Computed values

With harmonic transition-state theory on optB88-vdW//rev-vdW-DF2, we obtain for the step in which adsorbed MoF6 and adsorbed SiI3 react to give adsorbed MoF5 and adsorbed SiFI3 on Si-terminated tetragonal MoSi2(112) (remark: the same calculation in rev-vdW-DF2 missed its lab check on barriers; an adsorbate has partly split; only an estimate, as no saddle converged; further bonds break past the saddle) a log10 of the reverse reaction rate per site in s⁻¹ at unit coverages and 300 °C of -5.9.
With r²SCAN+rVV10, we obtain for wurtzite Al0.75Sc0.25N with 8.33% of the anions replaced by P (zero pressure, one Al36Sc12P4N44 SQS) (remark: this method missed its lab check) a thickness-extensional coupling factor squared, k_t² of 13.4 %.
With PBE0-D3(BJ)/SMD//B3LYP-D4, we obtain for the reaction of HF2⁻(aq) with the low-k SiOCH model cluster Si(CH3)2F-OSiH3 that cleaves the Si–O bond (extra explicit waters: 3, etchant: 1 M, mechanism: associative) (remark: this method missed its lab check; the change with temperature is unreliable) a log10 k (Eyring, per bond, k in s⁻¹, 80 °C, 1 M etchant) of 1.5.
Calculations on an isolated Ir adatom on 1 ML pseudomorphic Ru/Ir(111) with RPBE (remark: the same calculation in r2SCAN+rVV10 missed its lab check on metal adatoms; the added element's arrangement is assumed) yield an E_ad, free-atom reference (negative for exothermic adsorption) of -5.754 eV.